Fe2Co3Pt4 in C2/m, monoclinic | DFT-PBEsol | magnetic moment per atom 1.37 μ_B/atom
Ni4Pd3 in I4/mmm, tetragonal | DFT (LDA) | DOS near EF (about ±0.2 eV) 1.645 states/eV per atom | degree of spin polarisation around EF -66.32 % | highest spin magnetic moment among all atomic sites 0.694 Bohr magnetons
SrHOBr in P63mc, hexagonal | optB88-vdW | elastic stiffness coefficient c33 67.17 GPa | elastic stiffness coefficient c44 9.84 GPa | polycrystalline Poisson's ratio ν (Hill average) 0.332 | isotropic aggregate VP 3.884 km/s | shear sound speed (polycrystalline) 1.946 km/s | ΘD (elastic) 238.8 K
InGaAl4Sb4P2 in Cm, monoclinic | DFT-r2SCAN | harmonic mean of the directional hole effective masses 0.173 m₀
MgMn4SeTe4 in R3m, rhombohedral | DFT (LDA) (remark: doubtful: it includes the strain energy of another functional's geometry) | E_form 0.17 eV atom⁻¹
PbSn4Se5 in C2/m, +1.2% biaxial strain in the (001) plane | DFT-HSE06 | computed energy gap 0.00 eV
C6H5IN2 in P-1, triclinic | r²SCAN+D3(BJ) | computed smallest valence-to-conduction band gap at the same k-point 1.502 eV
Ca2Co2CuO5 in Amm2, +2% biaxial strain in the (001) plane | DFT-PBEsol | magnetic moment per atom 0.38 μ_B/atom
MoCo3 in P-6m2, hexagonal | PBEsol+DMFT | long-time d-shell moment in the paramagnet (maximum over sites) 0.753 Bohr magnetons | instantaneous d-shell moment (maximum over sites) 1.743 Bohr magnetons | mass enhancement m*/m 1.911
Hf3Nb2Se9Te in P3m1, trigonal | DFT-r2SCAN | DOS near EF (about ±0.4 eV) 0.317 states/eV per atom
Cu2HgSnTe4 in C2, monoclinic | DFT-PBEsol | average volume per atom 29.5 Å³ per atom
POF in P41212, tetragonal | DFT-PBEsol | average volume per atom 14.8 Å³ per atom